We ran HSE06 ΔSCF on r2SCAN+rVV10 geometries on a surface Zn atom (bonded to 3 O, and to F of the adsorbate; 1.6 Å below the adsorbate-free surface's top heavy atom) beside reacted NF3 (split into NO (with O from the slab, on O), F (on In and Zn) and 2 × F (on Ga)) on pristine am-InGaZnO₄ surface (coverage 0.86 per nm²) (remark: its lab check passed, but had no case like this; one small patch, and a learned potential made the glass; other products may be lower) and found that its core-level Zn 2p3/2 binding-energy shift (relative to the substrate's own line) is 0.99 eV.